Relaxed structures from a DFT study of these cases:
- S on N's site with added H near the interface of SiO2 on the polar faces of GaN
- S on N's site near the interface of SiO2 on the polar faces of GaN

They can include metastable forms and reference structures, such as a clean host or a free molecule. Learned potentials proposed many of the starting structures, and made any amorphous part.

A periodic cell (Ga79H7N74O73SSi33), relaxed in r2SCAN:
267
Lattice="11.4786 0 0 -0.4415 11.4701 0 0.483 -0.349 25.1699" pbc="T T T"
N 2.31 8.855 0.422
N 8.466 7.213 0.495
N 4.603 11.118 0.581
N 9.391 4.189 0.674
N 6.255 4.892 0.721
N 3.226 5.742 0.687
N 0.131 6.488 0.684
N 5.415 8.026 0.655
N 1.897 0.469 0.829
N 1.022 3.473 0.817
N 10.72 9.576 0.8
N 7.731 10.373 0.821
N 10.33 1.19 0.876
N 7.204 1.928 0.857
N 4.11 2.728 0.939
Ga 8.023 5.439 1.238
Ga 1.889 7.07 1.25
Ga 10.273 7.747 1.218
Ga 4.08 9.356 1.206
Ga 3.727 0.886 1.331
Ga 11.14 4.747 1.324
Ga 4.999 6.218 1.337
Ga 7.198 8.569 1.294
Ga 1.038 10.098 1.304
Ga 6.764 0.122 1.368
Ga 8.985 2.428 1.393
Ga 2.769 4.007 1.415
Ga 0.574 1.712 1.48
Ga 5.884 3.184 1.48
Ga 9.464 10.896 1.476
N 8.071 5.506 3.236
N 1.907 7.052 3.237
N 10.281 7.789 3.203
N 7.185 8.562 3.244
N 4.103 9.323 3.211
N 6.759 0.129 3.326
N 3.688 0.886 3.308
N 8.962 2.426 3.343
N 2.774 3.989 3.346
N 11.174 4.732 3.279
N 4.982 6.274 3.275
N 1.035 10.076 3.266
N 0.596 1.685 3.399
N 5.87 3.183 3.391
N 9.427 10.847 3.398
Ga 9.411 4.221 3.882
Ga 6.291 4.994 3.899
Ga 3.224 5.777 3.941
Ga 0.13 6.527 3.889
Ga 8.527 7.309 3.851
Ga 5.424 8.053 3.917
Ga 2.361 8.821 3.923
Ga 10.757 9.55 3.932
Ga 1.923 0.382 3.952
Ga 10.303 1.169 4.004
Ga 7.2 1.907 3.984
Ga 4.082 2.677 3.968
Ga 1.013 3.48 3.985
Ga 7.642 10.332 3.964
Ga 4.557 11.085 3.956
N 9.415 4.222 5.829
N 6.287 4.996 5.841
N 8.534 7.345 5.804
N 1.906 0.381 5.905
N 10.306 1.159 5.946
N 7.189 1.931 5.917
N 4.065 2.684 5.906
N 1.005 3.464 5.919
N 3.247 5.763 5.893
N 0.134 6.52 5.872
N 5.448 8.04 5.9
N 2.37 8.825 5.889
N 10.766 9.566 5.887
N 7.645 10.345 5.923
N 4.567 11.091 5.923
Ga 8.08 5.53 6.215
Ga 3.663 0.889 6.546
Ga 8.958 2.447 6.516
Ga 5.844 3.211 6.511
Ga 2.763 3.99 6.55
Ga 11.158 4.728 6.536
Ga 1.921 7.035 6.507
Ga 10.29 7.804 6.524
Ga 9.43 10.824 6.544
Ga 6.771 0.16 6.592
Ga 0.608 1.671 6.561
Ga 5.008 6.256 6.596
Ga 7.204 8.569 6.566
Ga 4.136 9.309 6.578
Ga 1.036 10.082 6.565
N 8.984 2.39 8.43
N 5.728 3.169 8.415
S 8.079 5.623 8.449
N 1.933 7.038 8.437
N 6.779 0.214 8.549
N 3.642 0.864 8.499
N 0.631 1.657 8.527
N 2.722 4.005 8.495
N 11.168 4.695 8.489
N 10.329 7.85 8.489
N 7.197 8.64 8.546
N 1.054 10.092 8.544
N 9.454 10.794 8.503
N 5.009 6.231 8.573
N 4.16 9.301 8.555
Ga 10.303 1.136 9.027
Ga 0.166 6.51 9.022
Ga 4.011 2.681 9.059
Ga 2.363 8.788 9.14
Ga 4.578 11.136 9.13
Ga 1.927 0.383 9.23
Ga 7.177 2.09 9.209
Ga 1.008 3.451 9.193
Ga 3.219 5.768 9.187
Ga 5.485 7.996 9.229
Ga 10.807 9.575 9.221
Ga 7.663 10.427 9.191
Ga 9.485 4.043 9.252
Ga 8.608 7.597 9.316
Ga 6.144 4.788 9.411
H 7.503 3.741 9.877
N 10.241 1.18 10.915
N 0.23 6.517 10.889
N 4.014 2.744 10.955
N 3.229 5.765 11.114
N 2.382 8.794 11.091
N 7.754 10.35 11.148
N 4.535 11.137 11.115
N 7.114 1.887 11.183
N 0.936 3.425 11.226
N 9.427 4.183 11.174
N 8.536 7.289 11.234
N 1.935 0.4 11.294
N 5.497 8.043 11.258
N 10.809 9.484 11.26
N 6.155 4.961 11.415
Ga 4.136 9.333 11.485
Ga 3.756 1.034 11.748
Ga 0.449 1.576 11.701
Ga 8.908 2.386 11.731
Ga 11.16 4.845 11.673
Ga 10.384 7.593 11.738
Ga 9.547 10.899 11.712
Ga 6.791 0.113 11.755
Ga 5.733 3.083 11.817
Ga 2.755 3.99 11.804
Ga 8.015 5.425 11.783
Ga 1.906 7.002 11.793
Ga 7.269 8.614 11.947
Ga 1.11 10.03 11.925
Ga 4.884 6.286 12.041
O 10.673 6.072 13.113
O 10.927 0.284 13.227
O 4.855 2.011 13.246
H 2.783 3.951 13.331
H 1.708 6.951 13.304
O 8.914 1.956 13.489
O 6.156 11.206 13.482
O 8.203 5.337 13.576
O 7.428 8.896 13.743
O 1.465 9.758 13.671
O 4.749 6.461 13.855
Si 9.805 0.892 14.302
Si 9.621 5.588 14.274
Si 7.059 10.308 14.461
Si 4.944 2.404 14.845
O 8.465 11.101 14.811
O 6.034 3.631 14.89
O 10.142 4.235 14.967
O 3.059 8.069 15.044
Si 2.352 9.517 14.98
O 3.547 10.629 14.964
Si 3.88 6.688 15.194
O 9.627 6.819 15.324
O 3.495 2.883 15.373
O 2.805 5.461 15.366
O 10.572 1.658 15.504
O 0.97 3.48 15.712
O 5.443 1.181 15.765
O 6.081 10.197 15.765
Si 10.879 3.189 15.954
Si 2.481 3.997 15.969
O 7.347 5.843 16.046
Si 4.726 11.063 15.996
Si 6.754 4.315 16.179
O 1.483 9.692 16.317
Si 8.499 6.94 16.463
O 4.752 6.79 16.598
O 7.884 3.298 16.718
O 8.16 8.516 16.68
O 10.45 9.901 16.865
O 5.6 4.437 17.318
O 10.33 3.352 17.488
Si 0.446 9.642 17.522
Si 8.979 9.659 17.505
O 4.193 10.811 17.501
O 2.616 4.076 17.555
O 8.048 10.967 17.701
Si 5.244 5.921 17.896
O 9.091 6.466 17.892
Si 8.799 3.2 18.062
O 0.508 8.198 18.284
O 0.839 10.829 18.569
O 6.578 6.416 18.722
O 8.554 1.814 18.838
Si 2.711 4.859 18.946
Si 4.83 -0.151 19.025
Si 7.962 0.322 19.008
O 4.043 5.79 18.964
O 9.355 9.213 19.026
O 8.336 4.354 19.113
Si 8.114 5.962 19.087
O 6.37 0.314 19.157
O 1.427 5.819 19.172
O 3.928 1.179 19.271
Si 0.972 7.32 19.57
O 2.826 3.667 20.011
O 3.986 10.076 20.009
Si 1.144 -0.131 20.107
O 2.257 8.048 20.224
O 1.61 1.4 20.349
Si 3.084 2.107 20.312
Si 9.389 10.116 20.381
O 8.094 11.076 20.353
O 8.584 6.616 20.478
O 10.643 11.123 20.535
O 11.216 7.162 20.63
Si 2.843 9.379 20.935
O 1.632 10.443 21.073
Si 9.761 7.373 21.295
O 9.445 8.952 21.486
O 3.967 2.197 21.661
O 5.367 0.039 22.306
O 3.248 8.933 22.451
Si 4.848 1.473 22.785
O 9.681 6.759 22.82
O 5.742 8.956 23.363
O 4.933 4.471 23.479
O 11.077 4.584 23.511
O 2.339 5.039 23.524
O 1.132 7.646 23.485
O 6.062 2.238 23.552
O 9.793 2.222 23.594
O 8.378 4.412 23.606
O 6.984 6.559 23.632
O 1.139 1.186 23.701
O 7.799 -0.249 23.771
O 4.284 6.911 23.772
O 8.319 8.634 23.827
Si 2.298 8.698 23.765
O 9.924 10.647 23.794
Ga 5.612 10.693 23.752
O 3.717 1.02 23.93
Ga 6.617 4.007 23.938
Ga 0.775 5.895 23.894
Si 8.538 7.049 23.928
O 1.646 10.195 23.863
Si 9.806 3.763 24.017
Ga 10.875 0.886 24.072
Si 3.786 5.382 24.059
Si 5.744 7.561 24.054
Si 2.325 0.274 24.239
Si 8.457 10.173 24.22
H 7.655 1.536 25.001
H 1.519 3.063 24.963
H 11.152 9.357 24.954
H 4.659 2.4 25.093

A periodic cell (Ga79H7N74O73SSi33), relaxed in r2SCAN:
267
Lattice="11.4786 0 0 -0.4415 11.4701 0 0.483 -0.349 25.1699" pbc="T T T"
N 2.307 8.832 0.403
N 8.467 7.181 0.481
N 4.598 11.088 0.546
N 5.418 8 0.633
N 9.391 4.168 0.653
N 6.256 4.867 0.706
N 3.226 5.723 0.666
N 0.126 6.463 0.671
N 1.892 0.445 0.806
N 7.205 1.901 0.843
N 1.012 3.449 0.798
N 10.718 9.544 0.791
N 7.736 10.337 0.805
N 10.332 1.161 0.854
N 4.108 2.705 0.919
Ga 8.023 5.411 1.228
Ga 1.884 7.047 1.231
Ga 10.264 7.717 1.216
Ga 4.078 9.328 1.183
Ga 6.761 0.084 1.327
Ga 3.724 0.857 1.294
Ga 11.133 4.723 1.316
Ga 4.998 6.194 1.319
Ga 7.202 8.533 1.281
Ga 1.035 10.074 1.288
Ga 8.994 2.405 1.363
Ga 2.762 3.987 1.382
Ga 0.573 1.686 1.464
Ga 5.884 3.16 1.462
Ga 9.465 10.87 1.46
N 8.062 5.468 3.225
N 1.897 7.029 3.217
N 10.261 7.755 3.205
N 7.19 8.514 3.233
N 4.096 9.294 3.186
N 6.755 0.073 3.28
N 3.68 0.851 3.269
N 8.982 2.406 3.309
N 2.76 3.97 3.311
N 11.158 4.706 3.274
N 4.978 6.245 3.259
N 1.026 10.049 3.251
N 0.596 1.658 3.384
N 5.871 3.147 3.38
N 9.426 10.82 3.384
Ga 1.921 0.353 3.937
Ga 7.228 1.846 3.899
Ga 4.057 2.645 3.908
Ga 9.395 4.198 3.89
Ga 6.288 4.969 3.893
Ga 3.215 5.755 3.918
Ga 0.123 6.502 3.878
Ga 8.514 7.253 3.873
Ga 5.418 8.03 3.896
Ga 2.354 8.796 3.904
Ga 10.75 9.518 3.921
Ga 7.643 10.287 3.938
Ga 4.549 11.059 3.927
Ga 10.304 1.143 3.99
Ga 1.005 3.456 3.965
N 7.246 1.83 5.811
N 4.03 2.654 5.838
N 9.39 4.194 5.849
N 6.257 4.943 5.846
N 8.508 7.261 5.843
N 1.903 0.356 5.893
N 10.308 1.129 5.939
N 0.996 3.443 5.899
N 3.227 5.747 5.867
N 0.12 6.496 5.858
N 5.437 8.026 5.871
N 2.359 8.806 5.869
N 10.754 9.524 5.878
N 7.653 10.281 5.897
N 4.554 11.077 5.895
Ga 5.854 3.077 6.294
Ga 8.037 5.463 6.326
Ga 6.775 0.092 6.538
Ga 0.609 1.65 6.544
Ga 8.955 2.407 6.501
Ga 2.759 3.973 6.522
Ga 11.151 4.706 6.516
Ga 1.903 7.02 6.489
Ga 10.268 7.764 6.523
Ga 9.426 10.79 6.526
Ga 3.654 0.883 6.551
Ga 4.979 6.252 6.585
Ga 7.192 8.52 6.56
Ga 4.122 9.296 6.557
Ga 1.024 10.06 6.552
N 5.863 2.739 8.16
N 8.967 2.378 8.444
H 6.145 3.682 8.423
N 1.873 7.059 8.418
N 6.794 0.053 8.503
N 3.64 0.935 8.504
N 0.623 1.655 8.508
N 2.723 4.017 8.465
N 11.163 4.686 8.472
N 4.88 6.431 8.522
N 10.269 7.806 8.49
N 7.205 8.567 8.541
N 4.114 9.363 8.531
N 1.028 10.093 8.53
N 9.456 10.777 8.485
S 7.853 5.428 8.609
Ga 10.313 1.115 9.016
Ga 0.135 6.507 9.015
Ga 7.23 1.824 9.123
Ga 4.127 2.806 9.09
Ga 2.342 8.8 9.123
Ga 4.541 11.164 9.105
Ga 1.934 0.393 9.209
Ga 1.023 3.437 9.176
Ga 9.516 4.045 9.227
Ga 3.156 5.803 9.163
Ga 5.447 8.091 9.217
Ga 10.786 9.544 9.209
Ga 7.695 10.33 9.177
Ga 8.561 7.455 9.313
Ga 5.623 4.996 9.748
N 10.241 1.186 10.9
N 0.226 6.519 10.882
N 3.985 2.736 10.994
N 7.128 1.975 11.07
N 9.38 4.201 11.144
N 3.252 5.79 11.122
N 2.379 8.81 11.075
N 7.753 10.376 11.131
N 4.544 11.168 11.1
N 0.922 3.435 11.213
N 1.916 0.391 11.27
N 8.536 7.295 11.26
N 5.487 8.081 11.271
N 10.802 9.486 11.256
Ga 4.126 9.37 11.482
Ga 6.798 0.173 11.712
Ga 3.732 1.029 11.734
Ga 0.449 1.579 11.695
Ga 8.92 2.402 11.707
Ga 11.138 4.847 11.658
N 6.19 5.049 11.674
Ga 10.385 7.605 11.732
Ga 9.55 10.908 11.703
Ga 5.718 3.142 11.808
Ga 2.743 4.009 11.812
Ga 1.906 7.019 11.787
Ga 8.035 5.47 11.891
Ga 7.268 8.645 11.938
Ga 1.104 10.036 11.915
Ga 4.871 6.368 12.17
O 10.71 6.073 13.117
O 10.942 0.319 13.212
O 4.949 2.066 13.252
H 2.737 4.002 13.343
H 1.724 6.994 13.303
O 6.653 -0.184 13.448
O 8.93 1.993 13.469
O 8.298 5.286 13.663
O 7.442 8.942 13.727
O 1.496 9.775 13.658
O 4.692 6.616 13.952
Si 9.821 0.93 14.29
Si 9.71 5.601 14.329
Si 7.079 10.36 14.435
Si 5.008 2.451 14.845
O 8.487 11.139 14.803
O 6.079 3.687 14.923
O 10.274 4.283 15.043
Si 2.333 9.576 15.007
O 3.574 10.639 14.954
O 2.943 8.096 15.208
Si 3.819 6.746 15.299
O 3.553 2.922 15.365
O 2.787 5.478 15.416
O 9.674 6.855 15.353
O 10.583 1.681 15.501
O 6.098 10.236 15.733
O 5.478 1.211 15.761
O 1.04 3.414 15.814
Si 10.938 3.181 16.013
Si 2.534 3.995 16.014
Si 4.747 11.097 15.987
O 7.355 5.912 16.065
Si 6.791 4.375 16.206
O 1.446 9.875 16.31
Si 8.527 6.982 16.478
O 7.938 3.369 16.733
O 4.714 6.821 16.687
O 8.174 8.553 16.691
O 10.432 9.969 16.879
O 5.643 4.479 17.353
O 10.368 3.325 17.54
Si 0.432 9.719 17.526
Si 8.969 9.704 17.523
O 4.216 10.85 17.494
O 2.726 4.08 17.595
O 8.014 10.995 17.723
O 9.111 6.499 17.909
Si 5.26 5.943 17.957
Si 8.825 3.224 18.091
O 0.531 8.252 18.245
O 0.809 10.879 18.605
O 6.601 6.45 18.759
O 8.54 1.842 18.861
Si 4.816 -0.107 19.022
Si 7.943 0.353 19.035
Si 2.737 4.881 18.98
O 9.362 9.258 19.04
O 8.373 4.384 19.14
O 4.085 5.786 19.053
O 1.451 5.859 19.122
Si 8.137 5.99 19.104
O 6.352 0.362 19.189
O 3.898 1.216 19.257
Si 0.984 7.358 19.529
O 3.965 10.117 20
Si 1.127 -0.101 20.148
O 2.783 3.695 20.059
O 2.265 8.077 20.197
Si 3.074 2.133 20.328
O 1.605 1.422 20.4
Si 9.384 10.146 20.404
O 8.079 11.095 20.374
O 8.601 6.645 20.494
O 11.229 7.194 20.593
O 10.626 11.166 20.582
Si 2.838 9.401 20.929
O 1.616 10.45 21.091
Si 9.789 7.396 21.295
O 9.463 8.971 21.497
O 3.99 2.204 21.655
O 5.379 0.029 22.285
O 3.25 8.935 22.439
Si 4.856 1.458 22.776
O 9.716 6.759 22.815
O 5.752 8.926 23.329
O 4.937 4.453 23.462
O 11.083 4.555 23.489
O 2.34 5.018 23.508
O 1.14 7.618 23.461
O 6.066 2.219 23.553
O 9.788 2.198 23.582
O 8.385 4.399 23.585
O 6.993 6.529 23.612
O 1.136 1.164 23.676
O 4.288 6.892 23.748
Si 2.297 8.678 23.747
Ga 5.613 10.661 23.722
O 7.801 -0.281 23.762
O 8.316 8.601 23.813
O 9.926 10.618 23.781
O 3.715 0.989 23.905
Ga 6.622 3.994 23.922
Ga 0.774 5.872 23.879
Si 8.548 7.018 23.911
O 1.63 10.168 23.853
Ga 10.873 0.859 24.049
Si 9.809 3.742 23.998
Si 3.787 5.364 24.038
Si 5.753 7.535 24.03
Si 2.319 0.249 24.216
Si 8.46 10.139 24.206
H 1.499 3.04 24.944
H 11.149 9.319 24.945
H 7.653 1.517 24.986
H 4.67 2.384 25.074

A periodic cell (Ga79H7N74O73SSi33, charge +1, net moment 1 μB), relaxed in r2SCAN:
267
Lattice="11.4786 0 0 -0.4415 11.4701 0 0.483 -0.349 25.1699" pbc="T T T"
N 2.305 8.854 0.426
N 8.461 7.208 0.501
N 4.598 11.118 0.589
N 9.386 4.186 0.689
N 6.249 4.889 0.735
N 3.221 5.74 0.697
N 0.124 6.487 0.691
N 5.41 8.022 0.663
N 1.892 0.467 0.836
N 1.017 3.471 0.828
N 10.714 9.572 0.808
N 7.725 10.367 0.831
N 10.323 1.189 0.887
N 7.199 1.927 0.871
N 4.107 2.727 0.949
Ga 8.017 5.437 1.241
Ga 1.882 7.069 1.245
Ga 10.263 7.743 1.218
Ga 4.074 9.354 1.2
Ga 3.721 0.886 1.329
Ga 11.134 4.745 1.326
Ga 4.993 6.216 1.34
Ga 7.194 8.563 1.293
Ga 1.032 10.096 1.301
Ga 6.759 0.118 1.368
Ga 8.98 2.426 1.401
Ga 2.766 4.004 1.418
Ga 0.569 1.709 1.482
Ga 5.88 3.183 1.489
Ga 9.459 10.894 1.477
N 1.899 7.052 3.239
N 10.268 7.786 3.213
N 4.095 9.322 3.212
N 6.753 0.128 3.335
N 3.681 0.891 3.318
N 11.166 4.728 3.29
N 8.063 5.5 3.251
N 4.976 6.271 3.285
N 7.182 8.554 3.252
N 1.027 10.075 3.27
N 0.588 1.682 3.407
N 8.954 2.425 3.36
N 5.866 3.182 3.408
N 2.772 3.983 3.356
N 9.422 10.846 3.406
Ga 1.916 0.38 3.948
Ga 9.403 4.22 3.889
Ga 6.285 4.993 3.905
Ga 3.213 5.777 3.933
Ga 0.123 6.527 3.881
Ga 8.518 7.299 3.861
Ga 5.415 8.055 3.905
Ga 2.352 8.82 3.916
Ga 10.751 9.547 3.928
Ga 4.547 11.083 3.946
Ga 10.296 1.168 4.005
Ga 7.194 1.905 3.989
Ga 4.082 2.677 3.978
Ga 1.009 3.476 3.98
Ga 7.637 10.326 3.955
N 8.521 7.324 5.833
N 1.901 0.381 5.909
N 7.181 1.926 5.938
N 4.077 2.689 5.936
N 1.006 3.46 5.92
N 9.407 4.22 5.851
N 6.275 4.996 5.862
N 3.23 5.764 5.89
N 0.124 6.521 5.872
N 5.436 8.045 5.896
N 2.358 8.827 5.888
N 10.757 9.561 5.891
N 7.64 10.334 5.922
N 4.554 11.089 5.92
N 10.297 1.159 5.96
Ga 8.067 5.516 6.242
Ga 3.656 0.888 6.543
Ga 8.952 2.443 6.519
Ga 5.852 3.216 6.531
Ga 2.759 3.991 6.545
Ga 11.163 4.728 6.516
Ga 1.906 7.04 6.495
Ga 10.282 7.8 6.52
Ga 9.423 10.818 6.536
Ga 6.759 0.139 6.563
Ga 0.604 1.67 6.557
Ga 4.983 6.27 6.563
Ga 7.192 8.561 6.558
Ga 4.12 9.31 6.566
Ga 1.026 10.082 6.561
N 1.909 7.05 8.43
N 6.762 0.168 8.531
N 3.642 0.875 8.502
N 0.622 1.659 8.527
N 8.956 2.394 8.455
N 5.792 3.195 8.483
N 2.738 4.003 8.497
N 11.197 4.695 8.476
S 8.032 5.536 8.521
N 4.95 6.275 8.547
N 10.3 7.835 8.49
N 7.188 8.614 8.543
N 4.14 9.307 8.549
N 1.04 10.095 8.547
N 9.445 10.789 8.499
Ga 10.3 1.125 9.026
Ga 0.154 6.519 9.02
Ga 4.023 2.68 9.071
Ga 2.347 8.793 9.141
Ga 4.553 11.124 9.132
Ga 1.919 0.386 9.233
Ga 7.165 1.969 9.155
Ga 1.026 3.439 9.198
Ga 9.569 4.03 9.23
Ga 3.17 5.782 9.181
Ga 5.463 8.024 9.225
Ga 10.793 9.567 9.22
Ga 7.667 10.396 9.181
Ga 8.589 7.564 9.316
Ga 5.998 4.892 9.38
H 7.548 3.699 10.073
N 10.242 1.177 10.909
N 0.225 6.517 10.885
N 4.002 2.746 10.961
N 7.125 1.932 11.133
N 9.408 4.179 11.144
N 3.226 5.764 11.108
N 2.378 8.795 11.092
N 7.748 10.36 11.136
N 4.539 11.144 11.12
N 0.922 3.421 11.229
N 8.53 7.298 11.237
N 5.49 8.046 11.25
N 1.934 0.401 11.293
N 10.804 9.484 11.264
N 6.172 4.95 11.351
Ga 4.128 9.338 11.498
Ga 6.797 0.13 11.737
Ga 0.443 1.564 11.729
Ga 8.93 2.38 11.732
Ga 11.155 4.847 11.672
Ga 10.382 7.596 11.742
Ga 9.547 10.899 11.711
Ga 3.748 1.034 11.76
Ga 5.712 3.085 11.816
Ga 2.74 3.993 11.811
Ga 8.022 5.451 11.781
Ga 1.901 7.004 11.797
Ga 7.26 8.627 11.944
Ga 1.107 10.032 11.932
Ga 4.882 6.29 12.025
O 10.649 6.06 13.095
O 10.958 0.319 13.211
O 4.869 2.022 13.24
H 2.776 3.957 13.335
H 1.691 6.939 13.306
O 6.646 -0.186 13.475
O 8.922 1.96 13.483
O 8.191 5.316 13.564
O 7.404 8.924 13.729
O 1.473 9.769 13.672
O 4.786 6.416 13.834
Si 9.828 0.907 14.3
Si 9.605 5.581 14.273
Si 7.073 10.345 14.453
Si 4.95 2.422 14.847
O 8.505 11.098 14.786
O 6.046 3.64 14.879
O 10.136 4.233 14.957
O 3.123 8.081 14.963
Si 2.377 9.515 14.97
O 3.556 10.646 14.959
Si 3.91 6.686 15.171
O 3.496 2.906 15.35
O 2.813 5.481 15.342
O 9.621 6.827 15.3
O 10.591 1.671 15.497
O 0.974 3.509 15.696
O 6.095 10.235 15.75
O 5.438 1.199 15.768
Si 10.889 3.205 15.955
Si 2.486 4.02 15.959
O 7.361 5.846 16.032
Si 4.73 11.08 16.001
Si 6.766 4.32 16.175
O 1.518 9.635 16.316
Si 8.507 6.948 16.458
O 4.77 6.797 16.575
O 7.894 3.3 16.71
O 8.176 8.526 16.668
O 10.482 9.886 16.857
O 5.607 4.447 17.306
O 10.338 3.364 17.484
O 2.625 4.099 17.541
Si 0.474 9.62 17.522
Si 9.008 9.658 17.501
O 4.201 10.81 17.5
O 8.088 10.975 17.688
Si 5.257 5.932 17.884
O 9.105 6.469 17.881
Si 8.807 3.206 18.059
O 0.521 8.183 18.291
O 0.873 10.815 18.556
O 6.593 6.428 18.702
O 8.566 1.819 18.831
Si 2.729 4.866 18.942
O 4.054 5.808 18.947
Si 4.854 -0.163 19.03
Si 7.989 0.321 18.999
O 9.374 9.207 19.02
O 6.397 0.294 19.14
O 8.34 4.361 19.105
Si 8.126 5.97 19.078
O 1.441 5.811 19.19
O 3.961 1.17 19.285
Si 0.984 7.313 19.584
O 2.865 3.664 19.991
O 4.014 10.059 20.009
Si 1.17 -0.132 20.091
O 2.266 8.049 20.235
O 1.625 1.404 20.322
Si 3.103 2.105 20.307
O 8.122 11.079 20.344
Si 9.412 10.112 20.375
O 8.593 6.622 20.47
O 10.671 11.112 20.521
O 11.226 7.156 20.641
Si 2.861 9.38 20.937
O 1.664 10.459 21.068
Si 9.768 7.373 21.296
O 9.456 8.953 21.487
O 3.958 2.199 21.674
O 5.364 0.042 22.307
O 3.252 8.937 22.46
Si 4.842 1.473 22.793
O 9.678 6.754 22.821
O 5.741 8.955 23.376
O 4.928 4.469 23.489
O 11.074 4.577 23.527
O 2.332 5.035 23.536
O 1.127 7.644 23.491
O 6.055 2.234 23.568
O 9.778 2.218 23.612
O 8.373 4.417 23.625
O 6.979 6.555 23.638
O 1.133 1.19 23.715
Ga 5.609 10.694 23.75
O 7.796 -0.25 23.786
O 4.279 6.909 23.781
O 8.318 8.628 23.834
Si 2.293 8.699 23.764
O 9.922 10.643 23.809
O 3.715 1.013 23.941
Ga 6.612 4.003 23.943
Ga 0.769 5.894 23.894
Si 8.534 7.042 23.927
O 1.635 10.193 23.87
Si 9.799 3.761 24.029
Ga 10.868 0.885 24.075
Si 3.78 5.38 24.065
Si 5.74 7.557 24.058
Si 2.319 0.273 24.242
Si 8.453 10.167 24.226
H 7.65 1.539 25.015
H 1.515 3.063 24.974
H 11.144 9.353 24.962
H 4.663 2.401 25.103
